Si2ON2 (space group Cmc21), element: Si, hole: whole by r2SCAN, with a whole hole => first inflection point of the Si K-edge with a full core hole 1845.7 eV, position of the lowest-energy peak in the silicon K-edge X-ray absorption spectrum calculated with a full 1s core hole 1846.2 eV, full-core-hole (FCH) Si 1s photoabsorption cross section at the lowest-energy peak 0.645 Mb, Si K-edge XAS energy at maximum intensity, E_max (FCH) 1846.2 eV